1,2,4-triazole adsorbed on bare W(110) (adsorbed without dissociation, 0.88/nm²) was studied in rev-vdW-DF2, where its shortest N-W bond length between adsorbate and surface equals 2.12 Å.